Relaxed structures from a DFT study of Ga on Mo's site in free-standing monolayer 2H-MoTe2

They can include metastable forms and reference structures, such as a clean host or a free molecule. Learned potentials proposed many of the starting structures, and made any amorphous part.

A slab (GaMo35Te72, net moment 1 μB), relaxed in HSE06:
108
Lattice="21.0747 0 0 -10.5374 18.2512 0 0 0 20" pbc="T T F"
Te 10.538 14.155 8.135
Te -8.531 17.174 8.083
Te -5.156 17.209 8.139
Te 5.157 17.21 8.139
Te 8.532 17.174 8.083
Te 7.03 2.029 8.225
Te 10.538 2.03 8.212
Te 14.045 2.029 8.225
Te -1.74 5.118 8.199
Te 1.74 5.118 8.199
Te 5.253 5.078 8.239
Te 8.776 5.068 8.226
Te 12.3 5.068 8.226
Te 15.823 5.078 8.239
Te -3.511 8.115 8.229
Te 3.512 8.115 8.228
Te 7.022 8.103 8.211
Te 10.538 8.1 8.206
Te 14.054 8.103 8.212
Te -5.252 11.133 8.197
Te -1.748 11.145 8.214
Te 1.749 11.145 8.213
Te 5.253 11.133 8.197
Te 8.77 11.131 8.196
Te 12.306 11.131 8.196
Te -6.984 14.149 8.171
Te 6.985 14.149 8.17
Te -3.492 14.175 8.214
Te 0 14.182 8.206
Te 3.493 14.175 8.214
Te -1.731 17.23 8.213
Te 1.732 17.231 8.212
Te 3.49 2.043 8.279
Te 17.586 2.044 8.278
Te 0 8.109 8.261
Te 0 1.924 8.617
Ga 10.538 17.365 9.82
Mo 8.762 15.112 9.932
Mo 12.314 15.112 9.932
Mo 10.538 0.007 10.005
Mo 8.791 3.033 10.008
Mo 12.285 3.033 10.008
Mo 5.293 3.052 10.021
Mo 15.783 3.051 10.021
Mo -3.486 6.105 10.031
Mo 3.486 6.105 10.03
Mo 7.018 6.092 10.012
Mo 10.538 6.085 10.004
Mo 14.057 6.092 10.012
Mo -1.768 9.141 10.02
Mo 1.769 9.142 10.019
Mo 5.277 9.128 10.005
Mo 8.782 9.114 9.993
Mo 12.293 9.114 9.993
Mo 15.799 9.128 10.005
Mo -7 12.145 9.981
Mo -3.508 12.148 9.998
Mo 3.509 12.148 9.998
Mo 7.001 12.145 9.981
Mo 0.001 12.166 10.006
Mo 10.538 12.161 9.963
Mo -5.253 15.22 9.979
Mo -1.74 15.2 9.999
Mo 1.741 15.2 9.999
Mo 5.255 15.22 9.979
Mo -6.821 18.186 9.979
Mo -3.488 18.228 10.002
Mo 3.489 18.228 10.002
Mo 6.822 18.186 9.978
Mo -1.824 3.252 10.086
Mo 1.824 3.252 10.086
Mo 0 6.071 10.053
Te 10.538 14.189 11.746
Te -8.652 17.234 11.723
Te 8.653 17.233 11.722
Te 3.534 1.994 11.779
Te 7.042 2.017 11.796
Te 10.538 2.027 11.804
Te 14.034 2.017 11.796
Te 17.542 1.994 11.779
Te 0 2.189 11.783
Te 5.27 5.079 11.803
Te 8.782 5.07 11.79
Te 12.293 5.07 11.791
Te 15.806 5.079 11.803
Te -3.527 8.139 11.808
Te 0.001 8.143 11.801
Te 3.528 8.139 11.808
Te 7.034 8.118 11.795
Te 10.538 8.113 11.787
Te 14.042 8.118 11.795
Te -5.269 11.153 11.793
Te -1.756 11.165 11.802
Te 1.757 11.165 11.802
Te 5.27 11.153 11.792
Te 8.784 11.155 11.762
Te 12.291 11.155 11.762
Te -7.026 14.182 11.758
Te -3.511 14.183 11.77
Te 0.001 14.189 11.798
Te 3.512 14.183 11.77
Te 7.027 14.182 11.757
Te -5.185 17.197 11.834
Te -1.737 17.226 11.793
Te 1.738 17.226 11.793
Te 5.186 17.197 11.833
Te -1.77 5.173 11.917
Te 1.771 5.174 11.917

A slab (GaMo35Te72, net moment 5 μB), relaxed in HSE06:
108
Lattice="21.0747 0 0 -10.5374 18.2512 0 0 0 20" pbc="T T F"
Te -6.918 14.119 8.108
Te 6.918 14.119 8.108
Te -8.512 17.141 8.074
Te 8.513 17.141 8.076
Te -5.13 17.195 8.112
Te 5.131 17.195 8.112
Te 7.033 2.03 8.213
Te 10.538 2.036 8.204
Te 14.042 2.03 8.213
Te -1.744 5.142 8.178
Te 1.744 5.143 8.177
Te 5.255 5.085 8.233
Te 8.776 5.075 8.22
Te 12.298 5.075 8.22
Te 15.82 5.085 8.234
Te -3.512 8.117 8.226
Te 3.513 8.117 8.226
Te 7.024 8.109 8.201
Te 10.537 8.116 8.21
Te 14.051 8.109 8.201
Te -5.246 11.127 8.203
Te -1.744 11.143 8.204
Te 1.744 11.143 8.204
Te 5.246 11.127 8.203
Te 8.767 11.15 8.186
Te 12.308 11.15 8.186
Te -3.469 14.168 8.204
Te 0 14.177 8.199
Te 3.469 14.168 8.204
Te 10.538 14.221 8.196
Te -1.724 17.232 8.203
Te 1.725 17.232 8.202
Te 3.486 2.047 8.273
Te 17.588 2.047 8.272
Te 0 8.119 8.257
Te 0.001 2.009 8.537
Ga 10.538 17.769 9.726
Mo -8.595 15.101 9.917
Mo 8.595 15.1 9.918
Mo -6.786 18.166 9.949
Mo 10.538 0.011 9.997
Mo 8.79 3.036 10
Mo 12.285 3.037 10
Mo 5.301 3.057 10.008
Mo 15.774 3.056 10.008
Mo -3.48 6.104 10.025
Mo 0 6.081 10.047
Mo 3.48 6.104 10.025
Mo 7.021 6.103 10.006
Mo 10.537 6.091 9.999
Mo 14.054 6.103 10.006
Mo -1.77 9.147 10.016
Mo 1.77 9.147 10.016
Mo 5.28 9.118 10.002
Mo 8.769 9.134 9.988
Mo 12.306 9.134 9.988
Mo 15.795 9.118 10.002
Mo -3.492 12.146 9.993
Mo 3.493 12.146 9.993
Mo -6.997 12.17 9.975
Mo 0 12.16 10.002
Mo 6.997 12.17 9.975
Mo 10.537 12.153 9.954
Mo -5.237 15.196 9.966
Mo -1.731 15.202 9.992
Mo 1.732 15.202 9.992
Mo 5.238 15.196 9.966
Mo -3.483 18.225 9.99
Mo 3.483 18.226 9.99
Mo 6.787 18.168 9.95
Mo -1.819 3.289 10.072
Mo 1.82 3.292 10.072
Te -8.668 17.233 11.641
Te 8.667 17.232 11.642
Te 3.528 1.988 11.745
Te 17.547 1.988 11.746
Te 10.538 14.255 11.656
Te 7.041 2.016 11.785
Te 10.538 2.032 11.795
Te 14.034 2.016 11.785
Te 0.001 2.257 11.792
Te 5.271 5.079 11.792
Te 8.783 5.074 11.784
Te 12.292 5.074 11.784
Te 15.804 5.079 11.792
Te -3.528 8.138 11.804
Te 3.528 8.138 11.804
Te 7.037 8.122 11.797
Te 10.537 8.128 11.773
Te 14.037 8.122 11.797
Te 0 8.15 11.796
Te -5.266 11.151 11.778
Te -1.753 11.164 11.804
Te 1.753 11.164 11.804
Te 5.266 11.151 11.778
Te 8.783 11.177 11.758
Te 12.291 11.177 11.758
Te -6.968 14.167 11.8
Te -3.493 14.182 11.765
Te 0 14.187 11.793
Te 3.494 14.182 11.764
Te 6.968 14.167 11.8
Te -5.175 17.19 11.824
Te -1.734 17.23 11.785
Te 1.735 17.23 11.785
Te 5.176 17.19 11.824
Te -1.77 5.189 11.925
Te 1.771 5.19 11.926

A slab (GaMo35Te72, charge -1, net moment 2 μB), relaxed in r2SCAN+rVV10:
108
Lattice="21.2375 0 0 -10.6187 18.3922 0 0 0 20" pbc="T T F"
Te 0.048 2.307 8.03
Te -1.783 5.218 8.117
Te 6.977 14.206 8.135
Te 8.601 17.196 8.051
Te 5.184 17.321 8.13
Te 3.594 2.012 8.241
Te 10.615 2.044 8.237
Te 14.141 2.035 8.202
Te 17.705 2.034 8.162
Te 5.323 5.121 8.247
Te 8.857 5.112 8.242
Te 12.389 5.115 8.234
Te 15.928 5.126 8.205
Te 1.818 5.216 8.152
Te -3.547 8.204 8.221
Te 0.004 8.212 8.225
Te 3.551 8.21 8.211
Te 7.089 8.182 8.239
Te 14.156 8.189 8.232
Te 1.753 11.247 8.223
Te 5.287 11.217 8.227
Te -1.775 11.255 8.232
Te 8.856 11.253 8.249
Te -0.019 14.297 8.236
Te 3.494 14.281 8.224
Te -1.763 17.36 8.243
Te 1.731 17.361 8.221
Te 7.098 2.03 8.262
Te 10.625 8.189 8.252
Te -5.303 11.248 8.258
Te 12.399 11.261 8.266
Te -7.039 14.306 8.256
Te -3.539 14.309 8.284
Te 10.671 14.36 8.322
Te -5.275 17.35 8.274
Te -8.839 17.396 8.468
Ga 20.925 0.154 9.622
Mo -1.78 3.22 9.899
Mo 1.872 3.215 9.945
Mo 6.904 18.327 9.916
Mo 10.619 -0.001 10.035
Mo 5.327 3.076 10.036
Mo 8.867 3.073 10.04
Mo 12.398 3.059 10.017
Mo 15.93 3.06 9.966
Mo -3.517 6.143 9.994
Mo -0.003 6.132 9.976
Mo 7.095 6.147 10.033
Mo 10.625 6.135 10.034
Mo 14.169 6.14 10.017
Mo 3.536 6.196 10.014
Mo -1.775 9.214 10.02
Mo 1.786 9.215 10.019
Mo 5.305 9.194 10.03
Mo 8.845 9.209 10.038
Mo 12.404 9.202 10.044
Mo 15.927 9.189 10.034
Mo 3.52 12.245 10.023
Mo -0.004 12.257 10.035
Mo 7.035 12.251 10.024
Mo 8.66 15.173 9.972
Mo 1.746 15.323 10.023
Mo 5.287 15.31 9.987
Mo 3.518 18.37 9.998
Mo 3.686 0.018 10.115
Mo -3.522 12.248 10.054
Mo -7.05 12.269 10.065
Mo 10.617 12.26 10.056
Mo -5.302 15.314 10.095
Mo -1.747 15.33 10.054
Mo -3.495 18.364 10.059
Mo -8.693 15.247 10.154
Te 0.069 2.019 11.567
Te 8.82 17.305 11.607
Te 17.758 2.014 11.686
Te 10.638 2.049 11.826
Te 14.189 2.036 11.786
Te 3.538 2.098 11.826
Te 7.093 2.05 11.83
Te -1.753 5.115 11.798
Te 5.306 5.135 11.809
Te 8.857 5.117 11.831
Te 12.406 5.105 11.812
Te 15.953 5.087 11.78
Te 1.776 5.157 11.802
Te -3.53 8.162 11.811
Te 0.004 8.167 11.785
Te 3.538 8.195 11.833
Te 7.081 8.181 11.83
Te 10.622 8.181 11.826
Te 14.166 8.163 11.832
Te -5.29 11.215 11.844
Te -1.756 11.227 11.841
Te 1.764 11.237 11.829
Te 5.287 11.228 11.826
Te 12.39 11.246 11.843
Te 8.829 11.251 11.83
Te 0.011 14.294 11.839
Te 3.525 14.3 11.798
Te 10.575 14.348 11.808
Te 5.276 17.348 11.806
Te 1.771 17.368 11.817
Te -3.503 14.291 11.852
Te 6.994 14.262 11.851
Te -5.23 17.362 11.908
Te -1.736 17.367 11.856
Te -6.994 14.239 11.95
Te -8.665 17.287 11.97

A slab (GaMo35Te72, charge -1, net moment 2 μB), relaxed in r2SCAN+rVV10:
108
Lattice="21.2375 0 0 -10.6187 18.3922 0 0 0 20" pbc="T T F"
Te -7.023 14.269 8.147
Te 7.096 2.039 8.219
Te 10.627 2.045 8.206
Te 14.164 2.033 8.211
Te 17.729 2.025 8.242
Te 3.564 2.06 8.201
Te 0.026 2.161 8.249
Te 5.314 5.127 8.22
Te 8.857 5.114 8.206
Te 12.398 5.109 8.213
Te 15.941 5.107 8.215
Te -1.772 5.171 8.152
Te 1.794 5.168 8.182
Te -3.54 8.185 8.207
Te 0.004 8.184 8.224
Te 3.543 8.198 8.191
Te 7.084 8.18 8.206
Te 10.623 8.182 8.213
Te 14.161 8.175 8.201
Te -5.299 11.232 8.206
Te -1.767 11.24 8.196
Te 1.759 11.241 8.2
Te 5.29 11.226 8.202
Te 8.842 11.25 8.21
Te 12.393 11.251 8.213
Te -3.528 14.303 8.222
Te -0.004 14.294 8.199
Te 3.516 14.291 8.217
Te 7.005 14.25 8.157
Te 10.616 14.342 8.239
Te -8.728 17.327 8.234
Te 5.227 17.334 8.158
Te 8.71 17.289 8.244
Te -5.245 17.362 8.178
Te -1.746 17.362 8.19
Te 1.749 17.361 8.202
Ga 0 -0.001 9.99
Mo 3.7 0.027 9.996
Mo 5.322 3.072 10
Mo 8.869 3.073 10.001
Mo 12.397 3.058 10.002
Mo 15.928 3.061 10.003
Mo -1.8 3.238 10.004
Mo 1.874 3.191 10.002
Mo -3.516 6.148 10.002
Mo -0.007 6.123 10.002
Mo 7.096 6.144 10.001
Mo 10.624 6.134 10.001
Mo 14.169 6.141 10.002
Mo 3.534 6.191 10.002
Mo -1.776 9.215 10.001
Mo 1.787 9.213 10.001
Mo 5.305 9.195 10.001
Mo 8.846 9.207 10.001
Mo 12.403 9.2 10.001
Mo 15.924 9.193 10.001
Mo -3.526 12.247 10
Mo 3.523 12.244 10.001
Mo -7.052 12.273 10
Mo -0.007 12.257 10.001
Mo 7.04 12.252 10.001
Mo 10.615 12.263 10
Mo -8.712 15.214 9.995
Mo 8.698 15.191 10.003
Mo -5.319 15.324 9.998
Mo -1.747 15.333 10
Mo 1.747 15.321 10.001
Mo 5.292 15.317 10.002
Mo 6.888 18.331 10.005
Mo -3.49 18.358 10
Mo -0.003 18.389 10.001
Mo 3.513 18.364 10.002
Te -8.742 17.337 11.741
Te 7.096 2.038 11.782
Te 10.626 2.044 11.796
Te 14.163 2.032 11.793
Te 17.729 2.025 11.767
Te 3.565 2.056 11.798
Te 0.023 2.162 11.757
Te 5.314 5.125 11.782
Te 8.857 5.113 11.797
Te 12.398 5.109 11.79
Te 15.94 5.108 11.789
Te 1.794 5.167 11.822
Te -3.54 8.186 11.796
Te 0.004 8.184 11.779
Te 3.544 8.198 11.812
Te 7.084 8.18 11.796
Te 10.623 8.183 11.789
Te 14.16 8.176 11.802
Te -5.3 11.234 11.795
Te -1.768 11.241 11.806
Te 1.758 11.241 11.803
Te 5.291 11.226 11.801
Te 8.842 11.25 11.792
Te 12.394 11.252 11.788
Te 7.005 14.249 11.848
Te -7.026 14.273 11.849
Te -3.529 14.304 11.777
Te -0.005 14.295 11.802
Te 3.515 14.291 11.787
Te 10.62 14.343 11.76
Te 5.224 17.334 11.847
Te 8.708 17.289 11.764
Te -5.249 17.362 11.818
Te -1.747 17.362 11.81
Te 1.748 17.361 11.801
Te -1.772 5.173 11.853

A slab (GaMo35Te72, charge -1, net moment 4 μB), relaxed in r2SCAN+rVV10:
108
Lattice="21.2375 0 0 -10.6187 18.3922 0 0 0 20" pbc="T T F"
Te 0.026 2.345 8.016
Te 8.604 17.201 8.022
Te 1.806 5.25 8.127
Te -1.789 5.259 8.109
Te 6.978 14.207 8.13
Te 5.173 17.314 8.111
Te 10.605 2.043 8.237
Te 14.137 2.035 8.202
Te 17.713 2.035 8.179
Te 12.383 5.113 8.238
Te 15.925 5.133 8.202
Te -3.552 8.215 8.224
Te 0.002 8.231 8.225
Te 3.554 8.203 8.234
Te 7.086 8.172 8.243
Te 14.152 8.188 8.238
Te 1.758 11.248 8.226
Te 5.294 11.215 8.234
Te -1.77 11.259 8.238
Te -0.015 14.298 8.238
Te 3.493 14.277 8.226
Te 1.73 17.362 8.224
Te 3.531 1.973 8.325
Te 7.075 2.024 8.269
Te 5.31 5.1 8.254
Te 8.844 5.104 8.257
Te 10.621 8.183 8.257
Te -5.3 11.245 8.261
Te 8.858 11.246 8.255
Te 12.404 11.256 8.27
Te -7.018 14.292 8.264
Te -3.528 14.3 8.289
Te 10.676 14.351 8.327
Te -5.266 17.325 8.263
Te -1.768 17.361 8.261
Te -8.828 17.36 8.48
Ga 20.929 0.181 9.567
Mo -1.778 3.282 9.9
Mo 6.888 18.293 9.904
Mo 10.621 0.006 10.039
Mo 8.853 3.056 10.049
Mo 12.388 3.056 10.019
Mo 15.918 3.072 9.963
Mo 1.798 3.304 9.955
Mo 7.073 6.14 10.044
Mo 10.62 6.131 10.04
Mo 14.167 6.138 10.019
Mo -3.524 6.157 9.996
Mo 0.002 6.162 9.981
Mo 3.525 6.166 10.025
Mo -1.776 9.22 10.025
Mo 1.779 9.222 10.026
Mo 5.317 9.193 10.039
Mo 8.84 9.198 10.044
Mo 12.4 9.199 10.049
Mo 15.925 9.193 10.039
Mo 3.523 12.243 10.027
Mo 0.003 12.261 10.04
Mo 7.043 12.258 10.026
Mo 8.659 15.186 9.96
Mo 1.747 15.322 10.025
Mo 5.284 15.311 9.983
Mo 3.525 18.367 9.996
Mo 5.325 3.072 10.058
Mo -3.519 12.244 10.061
Mo 10.622 12.248 10.059
Mo -7.043 12.257 10.074
Mo -5.274 15.308 10.109
Mo -1.743 15.319 10.061
Mo -3.516 18.365 10.073
Mo -8.672 15.217 10.163
Mo -6.893 18.295 10.161
Te 0.037 2.053 11.57
Te 8.854 17.334 11.577
Te 17.761 2.01 11.657
Te 7.081 2.043 11.85
Te 10.635 2.048 11.834
Te 14.189 2.036 11.783
Te 3.479 2.069 11.797
Te 5.293 5.122 11.831
Te 8.848 5.11 11.833
Te 12.404 5.101 11.814
Te 15.952 5.089 11.782
Te -1.761 5.15 11.812
Te 1.757 5.19 11.846
Te -3.535 8.17 11.816
Te -0.001 8.186 11.797
Te 3.54 8.191 11.828
Te 7.08 8.175 11.843
Te 10.619 8.176 11.833
Te 14.163 8.16 11.835
Te -1.75 11.23 11.846
Te 1.769 11.241 11.837
Te 5.295 11.232 11.829
Te 8.83 11.248 11.832
Te 0.02 14.294 11.847
Te 3.53 14.301 11.798
Te 7.003 14.276 11.848
Te 10.568 14.347 11.8
Te 5.277 17.345 11.815
Te 1.777 17.37 11.816
Te -5.284 11.209 11.854
Te 12.391 11.24 11.851
Te -3.486 14.275 11.866
Te -1.729 17.366 11.854
Te -6.975 14.221 11.963
Te -8.65 17.258 11.984
Te -5.183 17.324 11.963

A slab (GaMo35Te72, charge -1, net moment 6 μB), relaxed in r2SCAN+rVV10:
108
Lattice="21.2375 0 0 -10.6187 18.3922 0 0 0 20" pbc="T T F"
Te 0.013 2.298 8.06
Te -1.789 5.243 8.085
Te 1.793 5.242 8.085
Te 6.968 14.223 8.074
Te -6.972 14.275 8.146
Te 8.627 17.242 8.051
Te -5.222 17.301 8.145
Te 5.174 17.321 8.074
Te 7.08 2.014 8.219
Te 10.612 2.046 8.187
Te 14.141 2.039 8.168
Te 17.711 2.04 8.171
Te 5.309 5.102 8.195
Te 8.845 5.105 8.203
Te 12.386 5.115 8.191
Te 15.926 5.129 8.169
Te -3.549 8.209 8.184
Te -0.001 8.223 8.183
Te 3.552 8.199 8.181
Te 7.087 8.175 8.183
Te 10.625 8.19 8.203
Te 14.156 8.186 8.187
Te -5.293 11.236 8.21
Te 1.759 11.246 8.177
Te 5.294 11.219 8.178
Te -1.764 11.252 8.186
Te 8.856 11.256 8.195
Te 12.417 11.265 8.219
Te -3.513 14.292 8.244
Te -0.008 14.294 8.184
Te 3.493 14.282 8.181
Te -1.755 17.362 8.209
Te 1.733 17.363 8.181
Te 3.524 1.989 8.264
Te 10.663 14.364 8.264
Te -8.834 17.373 8.54
Ga 20.915 0.18 9.689
Mo 15.91 3.077 9.941
Mo -1.792 3.289 9.905
Mo 1.796 3.316 9.93
Mo -0.002 6.163 9.95
Mo 8.632 15.179 9.921
Mo 5.278 15.318 9.945
Mo 6.854 18.303 9.898
Mo 10.622 0.011 9.992
Mo 5.329 3.072 9.995
Mo 8.857 3.054 9.995
Mo 12.385 3.06 9.976
Mo 7.073 6.144 9.986
Mo 10.62 6.136 9.987
Mo 14.164 6.143 9.977
Mo -3.527 6.16 9.963
Mo 3.525 6.163 9.973
Mo -1.773 9.222 9.982
Mo 1.779 9.219 9.977
Mo 5.319 9.194 9.981
Mo 8.838 9.206 9.985
Mo 12.408 9.205 9.995
Mo 15.923 9.191 9.993
Mo -3.513 12.23 10.009
Mo 3.525 12.242 9.975
Mo -7.023 12.284 10.017
Mo 0.003 12.261 9.99
Mo 7.04 12.267 9.97
Mo 10.624 12.255 9.993
Mo -5.285 15.319 10.044
Mo -1.727 15.322 10.008
Mo 1.742 15.319 9.98
Mo -3.524 18.34 10.017
Mo 3.518 18.367 9.96
Mo -8.596 15.113 10.067
Mo -6.758 18.294 10.067
Te 0.026 2.117 11.611
Te 8.799 17.327 11.593
Te 14.174 2.037 11.75
Te 17.741 2.019 11.653
Te 3.488 2.058 11.729
Te 10.58 14.361 11.722
Te 7.081 2.035 11.787
Te 10.631 2.052 11.789
Te 5.298 5.118 11.774
Te 8.846 5.113 11.776
Te 12.397 5.109 11.769
Te 15.942 5.1 11.751
Te -1.77 5.177 11.795
Te 1.767 5.203 11.815
Te -3.536 8.178 11.774
Te 0.003 8.193 11.756
Te 3.546 8.191 11.774
Te 7.082 8.179 11.785
Te 10.618 8.186 11.775
Te 14.159 8.167 11.79
Te -5.283 11.21 11.804
Te -1.746 11.231 11.802
Te 1.772 11.24 11.785
Te 5.3 11.232 11.773
Te 8.836 11.259 11.771
Te 12.397 11.255 11.785
Te -3.483 14.275 11.797
Te 0.02 14.29 11.802
Te 3.524 14.296 11.752
Te 6.993 14.27 11.814
Te -8.626 17.255 11.792
Te 5.245 17.337 11.796
Te -1.726 17.366 11.804
Te 1.767 17.367 11.774
Te -6.947 14.226 11.949
Te -5.168 17.304 11.948

A slab (GaMo35Te72, charge -1), relaxed in r2SCAN+rVV10:
108
Lattice="21.2375 0 0 -10.6187 18.3922 0 0 0 20" pbc="T T F"
Te 8.505 17.235 7.984
Te -8.563 17.309 7.968
Te 10.62 14.254 8.103
Te 8.832 11.212 8.232
Te 12.413 11.213 8.232
Te 6.986 14.223 8.179
Te -7.031 14.269 8.183
Te 5.165 17.328 8.171
Te -5.203 17.371 8.199
Te 10.641 2.046 8.284
Te 14.192 2.045 8.301
Te 3.551 2.109 8.272
Te 7.109 2.05 8.283
Te -1.732 5.114 8.317
Te 1.758 5.13 8.325
Te 5.308 5.126 8.306
Te 8.862 5.112 8.285
Te 12.416 5.102 8.3
Te 15.969 5.091 8.319
Te -3.526 8.163 8.314
Te 0.002 8.161 8.334
Te 3.53 8.169 8.293
Te 7.075 8.165 8.278
Te 10.63 8.16 8.265
Te 14.179 8.156 8.279
Te -5.289 11.223 8.257
Te -1.765 11.223 8.283
Te 1.75 11.218 8.284
Te 5.277 11.202 8.25
Te -3.514 14.289 8.26
Te -0.009 14.284 8.269
Te 3.489 14.267 8.257
Te -1.739 17.361 8.263
Te 1.741 17.359 8.28
Te 17.809 2.043 8.406
Te 0.032 1.95 8.577
Ga 10.578 17.772 9.494
Mo 8.819 15.216 9.882
Mo 12.378 15.293 9.886
Mo 3.68 0.024 9.982
Mo 7.046 12.234 10.026
Mo -7.064 12.265 10.026
Mo 10.623 12.271 9.979
Mo -5.303 15.343 10.01
Mo 5.264 15.326 10.015
Mo 6.865 18.264 10.02
Mo 12.407 3.05 10.086
Mo 5.341 3.066 10.076
Mo 8.878 3.069 10.076
Mo 15.941 3.057 10.119
Mo 1.888 3.153 10.149
Mo -3.509 6.135 10.121
Mo 7.096 6.137 10.082
Mo 10.632 6.133 10.076
Mo 14.186 6.132 10.092
Mo 3.534 6.16 10.107
Mo -5.313 9.206 10.079
Mo -1.77 9.212 10.104
Mo 1.781 9.203 10.101
Mo 5.306 9.195 10.076
Mo 8.859 9.194 10.051
Mo 12.397 9.19 10.053
Mo 3.531 12.237 10.062
Mo -3.538 12.253 10.064
Mo -0.008 12.258 10.08
Mo -1.758 15.324 10.064
Mo 1.746 15.306 10.066
Mo -3.494 18.372 10.058
Mo -0.005 18.39 10.076
Mo 3.522 18.361 10.071
Mo -1.71 3.234 10.237
Mo -0.01 6.136 10.151
Te 8.806 17.394 11.593
Te -8.921 17.536 11.577
Te 10.615 14.355 11.723
Te 8.866 11.268 11.806
Te 12.377 11.271 11.807
Te -3.563 14.314 11.833
Te 3.536 14.285 11.838
Te 7.097 14.318 11.771
Te -7.139 14.364 11.766
Te -5.287 17.362 11.833
Te 3.604 2.013 11.873
Te 7.111 2.031 11.858
Te 10.631 2.039 11.877
Te 14.166 2.013 11.882
Te 17.735 1.956 11.857
Te 5.328 5.109 11.874
Te 8.866 5.112 11.873
Te 12.402 5.106 11.871
Te 15.943 5.102 11.899
Te -3.553 8.204 11.89
Te 0.008 8.21 11.906
Te 3.556 8.193 11.897
Te 7.098 8.188 11.862
Te 10.627 8.188 11.856
Te 14.154 8.188 11.871
Te 5.317 11.244 11.859
Te -5.329 11.267 11.856
Te -1.781 11.259 11.884
Te 1.769 11.251 11.879
Te -0.011 14.299 11.873
Te 5.226 17.302 11.895
Te -1.762 17.357 11.873
Te 1.751 17.35 11.865
Te 0.044 2.222 12.032
Te -1.778 5.223 12.017
Te 1.798 5.153 11.957

A slab (GaMo35Te72, charge -1, net moment 2 μB), relaxed in HSE06:
108
Lattice="21.0747 0 0 -10.5374 18.2512 0 0 0 20" pbc="T T F"
Te 0.035 2.307 8.045
Te -1.776 5.189 8.129
Te 1.796 5.201 8.143
Te 6.911 14.093 8.131
Te 8.536 17.064 8.07
Te 5.147 17.19 8.141
Te 10.529 2.028 8.248
Te 14.028 2.019 8.215
Te 17.564 2.024 8.176
Te 12.288 5.074 8.244
Te 15.8 5.089 8.217
Te -3.524 8.145 8.229
Te 3.521 8.149 8.225
Te 7.029 8.116 8.246
Te 14.042 8.123 8.241
Te -0.002 8.157 8.236
Te 5.242 11.129 8.238
Te -1.761 11.17 8.241
Te 1.738 11.163 8.232
Te -0.017 14.189 8.247
Te 3.465 14.173 8.235
Te 1.718 17.229 8.232
Te 3.548 1.983 8.277
Te 7.035 2.011 8.272
Te 5.273 5.078 8.256
Te 8.78 5.069 8.255
Te 10.538 8.123 8.263
Te -5.262 11.156 8.27
Te 8.781 11.163 8.256
Te 12.304 11.168 8.272
Te -6.968 14.178 8.252
Te -3.504 14.193 8.294
Te 10.59 14.245 8.338
Te -5.222 17.202 8.273
Te -1.747 17.227 8.259
Te -8.748 17.23 8.452
Ga 20.799 0.146 9.638
Mo -1.781 3.211 9.908
Mo 1.831 3.244 9.946
Mo 6.848 18.189 9.922
Mo 10.54 0.002 10.039
Mo 8.792 3.042 10.045
Mo 12.297 3.036 10.022
Mo 15.801 3.039 9.972
Mo 5.287 3.054 10.042
Mo -3.495 6.105 9.997
Mo -0.007 6.096 9.979
Mo 3.5 6.146 10.017
Mo 7.03 6.099 10.036
Mo 10.538 6.084 10.037
Mo 14.053 6.092 10.02
Mo -1.768 9.148 10.023
Mo 1.767 9.149 10.022
Mo 5.264 9.122 10.033
Mo 8.767 9.134 10.039
Mo 12.307 9.129 10.046
Mo 15.801 9.113 10.037
Mo -0.004 12.164 10.038
Mo 3.49 12.152 10.025
Mo 6.976 12.159 10.024
Mo 8.566 15.042 9.97
Mo 1.732 15.207 10.027
Mo 5.245 15.191 9.99
Mo 3.491 18.228 10.004
Mo 10.534 12.149 10.053
Mo -6.997 12.169 10.068
Mo -3.492 12.151 10.058
Mo -8.596 15.107 10.147
Mo -5.25 15.184 10.098
Mo -1.731 15.208 10.058
Mo -6.857 18.217 10.126
Mo -3.472 18.221 10.065
Te 0.048 2.038 11.573
Te 8.756 17.165 11.605
Te 17.615 2.003 11.685
Te 7.031 2.031 11.829
Te 10.552 2.034 11.824
Te 14.074 2.02 11.784
Te 3.491 2.073 11.802
Te -1.747 5.092 11.797
Te 1.754 5.138 11.817
Te 5.256 5.094 11.808
Te 8.781 5.075 11.825
Te 12.304 5.065 11.809
Te 15.825 5.052 11.776
Te -3.508 8.104 11.81
Te -0.002 8.113 11.781
Te 3.508 8.134 11.826
Te 7.022 8.116 11.828
Te 10.534 8.117 11.819
Te 14.052 8.099 11.829
Te -5.249 11.123 11.839
Te -1.742 11.142 11.839
Te 5.245 11.142 11.82
Te 1.749 11.153 11.826
Te 8.756 11.163 11.823
Te 12.292 11.155 11.839
Te 0.013 14.184 11.836
Te 3.497 14.192 11.793
Te 10.493 14.235 11.783
Te 1.758 17.236 11.816
Te 5.238 17.214 11.805
Te 6.934 14.15 11.857
Te -3.469 14.173 11.851
Te -8.597 17.137 11.943
Te -5.167 17.21 11.92
Te -1.718 17.234 11.851
Te -6.929 14.115 11.955
